Computed values

Formula; Symmetry; Case; Theory; Remark; Result
Sn-for-Ta substitution in amorphous Ta4N5; -; average over sites; DFT-r2SCAN; "not checked against measurements; a learned potential made the glass"; substitution energy relative to bulk Sn and bulk Ta 3.30 eV
CdTe; F-43m, cubic; 1/6[11-2](111) slip, glide set, electron-doped to 2×10²⁰ e⁻/cm³; DFT-r2SCAN; -; slip vector magnitude 2.677 Å
the aqueous reaction HBr + Ge(OH)3(OSiH3) → SiH3(OH) + GeBr(OH)3; -; undissociated molecules at 1 mol/L in pure water, no explicit solvent; ωB97M-V/C-PCM//B3LYP-D4; checked against only a few measurements; Gibbs free energy of reaction at 25 °C -24.3 kJ mol⁻¹
TiCl2(OH)⁻ + OH channel of dissociative attachment to TiCl2(OH)2 in the gas phase; -; -; ωB97M-V//ωB97X-D3(BJ); "not checked against measurements; unsure, as CCSD(T) disagrees; a structure keeps a stray imaginary mode"; 0 K thermochemical threshold energy 2.75 eV
a free-standing (110) film of 8 cation layers cut from polar orthorhombic (Pca21) HfO2; -; polar axis c, at -1.5% biaxial strain, bare; HSE06 on r²SCAN+rVV10 geometries; "not checked against measurements; the k-mesh can miss a band edge"; electron affinity (EA) based on the bulk conduction band edge, averaged over the top and bottom surfaces 0.69 eV
atomic H adsorbed on Si-terminated C54-TiSi2(111) precovered with 4.4 CH3CH(CH3)O per nm²; -; in-plane cell area 1.36 nm²; rev-vdW-DF2; "the surface itself rearranges; the layer has a lower arrangement that the search missed; the search may have missed a lower arrangement of the layer"; "net adsorbate charge (Bader partitioning of the electron density) -0.65 e; adsorption-induced work function shift Δφ 0.06 eV; highest harmonic vibrational frequency of the adsorbate 1461 1/cm"
SiC; P63mc, hexagonal; interstitial He atom at the (4,4) 4SSF on (0001), 4H stacking, Zhdanov indices ordered towards the Si face, total charge 0 e; r²SCAN (VASP); not checked against measurements; ΔE_seg (most stable site in or adjacent to the fault, < 0 if bound) -0.004 eV
bare W(110) surface; -; reaction aniline → C6H6N* + H* (by C-H scission), A = 1.13 nm² per cell; optB88-vdW//r²SCAN+rVV10; r2SCAN+rVV10 missed its lab check on barriers; "energy barrier with respect to the adsorbed state 0.90 eV; transition-state energy relative to the separated reactants -2.01 eV"
the second intermediate in the aqueous cleavage of the Si-O bond of Si(OH)F2-OH by H3PO4; -; "3 further explicit waters, etchant at 1 mol/L, associative path; at this point: adduct"; ωB97M-V/SMD//B3LYP-D4; -; "WBI of the Si–O bond to the leaving group 0.76; IAO-derived charge of the silicon center 1.99 e; IAO charge q(O) of the leaving atom -0.91 e"
MoPt2Si3; Pmc21; r2SCAN structure, axes a < c < b; PBEsol + Boltzmann transport with a constant mean free path; "the same calculation in r2SCAN missed its lab check; so anisotropic that a polycrystal's value can lie far from the mean"; "Hall carrier density at 295 K from the absolute value of the average Hall coefficient 13.7 ×10²² cm⁻³; Hall mobility μH at 295 K per nanometer of mean free path 0.183 cm²/(V s)"
bond-breaking step that turns adsorbed HCO into adsorbed CH plus oxygen adatom on Al/Ni-terminated NiAl(110); -; -; optB88-vdW//rev-vdW-DF2; not checked against measurements; surface reaction energy ΔE, each adsorbate in its own cell -1.11 eV
the reaction C2H5* + O* → C2H4* + OH* on Ni(111); -; -; rev-vdW-DF2; this method missed its lab check; activation barrier from reactants adsorbed at infinite separation 0.94 eV
BaPdGe3; I4mm, tetragonal; relaxed using the r2SCAN functional; DFT-HSE06; -; "ballistic conductance per unit area across the (001) plane 0.356 ×10¹⁵ S/m²; ballistic conductance per unit area across the (100) plane 0.498 ×10¹⁵ S/m²; ballistic conductance per unit area across the (110) plane 0.496 ×10¹⁵ S/m²; ballistic conductance per unit area across the (101) plane 0.485 ×10¹⁵ S/m²; ballistic conductance per unit area across the (111) plane 0.489 ×10¹⁵ S/m²"
bond-breaking step that turns adsorbed CHOH into adsorbed COH plus hydrogen adatom on N/Ti-terminated TiN(100); -; -; r²SCAN+rVV10//rev-vdW-DF2; the same calculation in rev-vdW-DF2 missed its lab check; activation barrier relative to the adsorbed reactant 1.29 eV
amorphous Si3N4, surface groups: 4.3 NH2/nm² + 4.3 NH/nm²; -; "reaction N-H* + MoO2(acac)2 → N-MoO2(acac)* + Hacac (MoO2(acac)2 = bis(acetylacetonato)dioxomolybdenum) at a full inhibitor layer of acetic acid (bound by AcOH + NH2* → C2H3O2* + NH3; 4.3 per nm²), A = 1.16 nm² per cell"; ωB97M-V//r²SCAN+rVV10; "not checked against measurements; an unconfirmed saddle; its edge-sharing tetrahedra may be unusually reactive; one patch of a glass that a learned potential made; the slab has a lower form"; "transition-state energy relative to the separated reactants 0.95 eV; energy barrier with respect to the adsorbed state 2.06 eV; ETS(inhibited) − ETS(uninhibited), each at its best site 1.44 eV"
substitutional nitrogen impurity (N_O) in amorphous In-Ga-Zn-O of composition In:Ga:Zn = 1:3:2; -; oxygen position formerly bound to gallium at 1.86, 1.87 and 2.19 Å and indium at 2.30 Å, Fermi level at the bottom of the conduction band, relative to half a molecule each of N2 and O2; DFT-r2SCAN; "a learned potential made the glass; not checked against measurements, and a related check on crystals missed; one site in one model; includes a lasting rearrangement of the glass"; E^f (q = +1) 5.42 eV